First-principles data

Task: estimate the PBE-D3 result for N2 adsorbed on NaF(001) under −3% strain.
Answer: separation between adsorbate and surface site 2.79 angstrom and shift of the vacuum level -0.019 eV

Q: What does PBE-D3 give for the H2O···Na adsorption complex with Na embedded in LiCl(001) at −2% substrate strain?
A: The separation between adsorbate and surface site is 2.38 angstrom and the shift of the vacuum level is -0.29 eV.